aqueous oxidation of the Si-H bond of SiH(SiH3)2-H (a cluster model of silicon) by H2O2 with HF, 3 further explicit waters, etchant at 1 mol/L, its parts already together, one-step oxidation by PBE0-D3(BJ)/SMD//B3LYP-D4 (remark: this method missed its lab check; the change with temperature is unreliable; B3LYP-D4 and ωB97M-V disagree, so the saddle may be misplaced) → log10(k_Eyring/s⁻¹) per bond at 80 °C with 1 mol/L pre-associated etchant -8.4
scission of the In-N bond in [In(OH)3-NH2]⁻ (a model cluster for InN in alkaline media) by HF2⁻ in aqueous solution, 3 further explicit waters, etchant at 1 mol/L, a path on which the metal first binds the new group by LC-ωPBE-D3(BJ)/SMD//B3LYP-D4 (remark: this method missed its lab check; the change with temperature is unreliable; continuum solvation is poor at so high a charge; the metal has fewer neighbors than in many solids, so may react far more easily than its film; the metal may hold too few waters; ωB97M-V's barriers on metals are below measured ones) → per-bond log10 TST rate (rate in s⁻¹) for 1 M etchant at T = 80 °C 8.2
aqueous cleavage of the Si-Sb bond of SiH2(OH)-SbH2 (a cluster model of antimony-doped silicon) by OH⁻, 3 further explicit waters, etchant at 1 mol/L, associative path by LC-ωPBE-D3(BJ)/SMD//B3LYP-D4 (remark: this method missed its lab check; the change with temperature is unreliable) → per-bond log10 TST rate (rate in s⁻¹) for 1 M etchant at T = 80 °C 4.5
NH3-mediated Zr–O bond hydrolysis in Zr(OH)3–OZr(OH)3 (ZrO2 cluster model) in water, 3 further explicit waters, etchant at 1 mol/L, hydrolysis by ωB97M-V/C-PCM//B3LYP-D4 (remark: this method missed its lab check; the change with temperature is unreliable; rough, as its top isn't a saddle; the metal has fewer neighbors than in many solids, so may react far more easily than its film; the metal may hold too few waters; ωB97M-V's barriers on metals are below measured ones; forms with a further bridge, which can be much lower, were left out) → per-bond log10 TST rate (rate in s⁻¹) for 1 M etchant at T = 80 °C 1.3
Ga–As bond cleavage in GaCl2(H2O)-AsH2 (a cluster model of GaAs) by HF in aqueous solution, 3 further explicit waters, etchant at 1 mol/L, a path on which the metal first binds the new group by r2SCAN-D4/SMD//B3LYP-D4 (remark: this method missed its lab check; the change with temperature is unreliable; the metal has fewer neighbors than in many solids, so may react far more easily than its film; the metal may hold too few waters; ωB97M-V's barriers on metals are below measured ones) → per-bond log10 TST rate (rate in s⁻¹) for 1 M etchant at T = 80 °C 6.4
bond-cleaving attack of HF, accompanied by H3PO4, on the Si–N bond of the Si3N4 cluster model Si(NH2)3-NHSiH3 in water, 3 further explicit waters, etchant at 1 mol/L, its parts already together, associative path by LC-ωPBE-D3(BJ)/SMD//B3LYP-D4 (remark: this method missed its lab check; the change with temperature is unreliable; probably overstates the barrier, as another protonated group would leave first; ωB97M-V's Si-N barriers are far below those from measured etch rates) → log10(k_Eyring/s⁻¹) per bond at 80 °C with 1 mol/L pre-associated etchant -1.9, log10(k_Eyring/s⁻¹) per bond at 160 °C with 1 mol/L pre-associated etchant 1.0
NH3-mediated Si–O bond hydrolysis in Si(OSiH3)F2–OSiH3 (SiO2 cluster model) in water, 3 further explicit waters, etchant at 1 mol/L, associative path by LC-ωPBE-D3(BJ)/SMD//B3LYP-D4 (remark: this method missed its lab check; the change with temperature is unreliable) → per-bond log10 TST rate (rate in s⁻¹) for 1 M etchant at T = 80 °C 4.1
Si–O bond cleavage in Si(OH)2F-OSiH3 (a cluster model of SiO2) by aqueous F⁻ in the presence of NH4⁺, 3 further explicit waters, etchant at 1 mol/L, its parts already together, associative path by ωB97M-V/C-PCM//B3LYP-D4 (remark: this method missed its lab check; the change with temperature is unreliable) → log10(k_Eyring/s⁻¹) per bond at 80 °C with 1 mol/L pre-associated etchant 2.7
the aqueous oxidation of the Si-C bond of SiF3-CH3 (a cluster model of a low-k organosilicate) by peracetic acid, 3 further explicit waters, etchant at 1 mol/L, multistep oxidation by LC-ωPBE-D3(BJ)/SMD//B3LYP-D4 (remark: this method missed its lab check; the change with temperature is unreliable) → per-bond log10 TST rate (rate in s⁻¹) for 1 M etchant at T = 80 °C -12.2
aqueous Si(OH)3-OSi(OH)F2 + F⁻ reaction (Si–O cleavage, SiO2 cluster model), 3 further explicit waters, etchant at 1 mol/L, associative path by PBE0-D3(BJ)/SMD//B3LYP-D4 (remark: this method missed its lab check; the change with temperature is unreliable) → per-bond log10 TST rate (rate in s⁻¹) for 1 M etchant at T = 80 °C 6.2
Ga–As bond cleavage in Ga(OH)2(H2O)-AsH2 (a cluster model of GaAs) by OH⁻ in aqueous solution, no further explicit waters, etchant at 1 mol/L, hydrolysis by r2SCAN-D4/SMD//B3LYP-D4 (remark: this method missed its lab check; the change with temperature is unreliable; the metal has fewer neighbors than in many solids, so may react far more easily than its film; the metal may hold too few waters; with so few waters the separated reactants lie too high, so the etchant seems too reactive; ωB97M-V's barriers on metals are below measured ones) → per-bond log10 TST rate (rate in s⁻¹) for 1 M etchant at T = 80 °C -0.4
aqueous cleavage of the Hf-O bond of Hf(OH)3-OAl(OH)2(H2O) (a cluster model of doped or mixed HfO2) by acid hydrolysis with H3O⁺, 3 further explicit waters, etchant at 1 mol/L, hydrolysis by LC-ωPBE-D3(BJ)/SMD//B3LYP-D4 (remark: this method missed its lab check; the change with temperature is unreliable; the metal has fewer neighbors than in many solids, so may react far more easily than its film; the metal may hold too few waters; ωB97M-V's barriers on metals are below measured ones; forms with a further bridge, which can be much lower, were left out) → per-bond log10 TST rate (rate in s⁻¹) for 1 M etchant at T = 80 °C 5.5, per-bond log10 TST rate (rate in s⁻¹) for 1 M etchant at T = 160 °C 6.7
Si–O bond cleavage in Si(OSiH3)(OH)2-OH (a cluster model of SiO2) by HF2⁻ in aqueous solution, 3 further explicit waters, etchant at 1 mol/L, associative path by ωB97M-V/C-PCM//B3LYP-D4 (remark: this method missed its lab check; the change with temperature is unreliable) → per-bond log10 TST rate (rate in s⁻¹) for 1 M etchant at T = 80 °C 4.1
cleavage of the Si–O bond in Si(OH)3-OH by aqueous H2F3⁻, 3 further explicit waters, etchant at 1 mol/L, associative path by PBE0-D3(BJ)/SMD//B3LYP-D4 (remark: this method missed its lab check; the change with temperature is unreliable) → per-bond log10 TST rate (rate in s⁻¹) for 1 M etchant at T = 80 °C 3.5
Hf–O bond cleavage in Hf(OH)3-OHf(OH)3 (a cluster model of HfO2) by H3PO4 in aqueous solution, 3 further explicit waters, etchant at 1 mol/L, a path on which the metal first binds the new group by PBE0-D3(BJ)/SMD//B3LYP-D4 (remark: this method missed its lab check; the change with temperature is unreliable; a lower path may exist; the metal has fewer neighbors than in many solids, so may react far more easily than its film; the metal may hold too few waters; ωB97M-V's barriers on metals are below measured ones; forms with a further bridge, which can be much lower, were left out) → per-bond log10 TST rate (rate in s⁻¹) for 1 M etchant at T = 80 °C 5.9, per-bond log10 TST rate (rate in s⁻¹) for 1 M etchant at T = 160 °C 7.3
TaO(OH)2-NHTaO(OH)2 + HF2⁻ reaction in water (Ta–N cleavage, cluster model of an oxidized Ta nitride surface), 3 further explicit waters, etchant at 1 mol/L, a path on which the metal first binds the new group by PBE0-D3(BJ)/SMD//B3LYP-D4 (remark: this method missed its lab check; the change with temperature is unreliable; the metal has fewer neighbors than in many solids, so may react far more easily than its film; the metal may hold too few waters; ωB97M-V's barriers on metals are below measured ones; forms with a further bridge, which can be much lower, were left out) → per-bond log10 TST rate (rate in s⁻¹) for 1 M etchant at T = 80 °C 7.5
Si–O bond cleavage in Si(OH)3-OSiH3 (a cluster model of SiO2) by OH⁻ in aqueous solution, 1 further explicit water, etchant at 1 mol/L, associative path by ωB97M-V/C-PCM//B3LYP-D4 (remark: this method missed its lab check; the change with temperature is unreliable; with so few waters the separated reactants lie too high, so the etchant seems too reactive) → per-bond log10 TST rate (rate in s⁻¹) for 1 M etchant at T = 80 °C 6.5
aqueous cleavage of the Si-O bond of SiF2-O in the ring SiF2O(SiH2O)4 (a cluster model of SiO2) by HF, 3 further explicit waters, etchant at 1 mol/L, associative path by ωB97M-V/C-PCM//B3LYP-D4 (remark: this method missed its lab check; the change with temperature is unreliable) → per-bond log10 TST rate (rate in s⁻¹) for 1 M etchant at T = 80 °C 4.3
aqueous cleavage of the Si-Si bond of SiH2(OH)-SiH2BH3⁻ (a cluster model of boron-doped silicon) by HF2⁻, 3 further explicit waters, etchant at 1 mol/L, associative path by ωB97M-V/C-PCM//B3LYP-D4 (remark: this method missed its lab check; the change with temperature is unreliable; continuum solvation is poor at so high a charge) → per-bond log10 TST rate (rate in s⁻¹) for 1 M etchant at T = 80 °C -9.8
Si–O bond-breaking step in the wet etching of SiO2 (modeled by the Si(OH)2F-OSiH3 cluster) by aqueous HF with HCl, 3 further explicit waters, etchant at 1 mol/L, its parts already together, associative path by r2SCAN-D4/SMD//B3LYP-D4 (remark: this method missed its lab check; the change with temperature is unreliable) → log10(k_Eyring/s⁻¹) per bond at 80 °C with 1 mol/L pre-associated etchant 5.0
the aqueous cleavage of the Ga-As bond of Ga(OH)2(H2O)-AsH2 (a cluster model of GaAs) by water, no further explicit waters, etchant at 1 mol/L, hydrolysis by r2SCAN-D4/SMD//B3LYP-D4 (remark: this method missed its lab check; the change with temperature is unreliable; the metal has fewer neighbors than in many solids, so may react far more easily than its film; the metal may hold too few waters; ωB97M-V's barriers on metals are below measured ones) → log10 of the Eyring rate constant per bond (s⁻¹) in pure water at 80 °C 0.7, log10 of the Eyring rate constant per bond (s⁻¹) in pure water at 160 °C 2.0
the aqueous cleavage of the Si-Si bond of Si(OSiH3)(SiH3)(OH)-SiH3 (a cluster model of silicon with oxygen) by HF, 3 further explicit waters, etchant at 1 mol/L, associative path by ωB97M-V/C-PCM//B3LYP-D4 (remark: this method missed its lab check; the change with temperature is unreliable) → per-bond log10 TST rate (rate in s⁻¹) for 1 M etchant at T = 80 °C -1.1
F⁻-promoted Ge–Si bond hydrolysis of the SiGe cluster model Ge(SiH3)(OH)2-SiH3 in water, 3 further explicit waters, etchant at 1 mol/L, associative path by r2SCAN-D4/SMD//B3LYP-D4 (remark: this method missed its lab check; the change with temperature is unreliable; ωB97M-V's barriers for Ge and SiGe are far above those from measured etch rates) → per-bond log10 TST rate (rate in s⁻¹) for 1 M etchant at T = 80 °C -7.4
the aqueous cleavage of the Si-O bond of Si(OH)3-OTi(OH)3 (a cluster model of a silicate of Ti) by HF with H3O⁺, 3 further explicit waters, etchant at 1 mol/L, its parts already together, associative path by PBE0-D3(BJ)/SMD//B3LYP-D4 (remark: this method missed its lab check; the change with temperature is unreliable; the metal has fewer neighbors than in many solids, so may react far more easily than its film; the metal may hold too few waters; forms with a further bridge, which can be much lower, were left out) → log10(k_Eyring/s⁻¹) per bond at 80 °C with 1 mol/L pre-associated etchant 5.0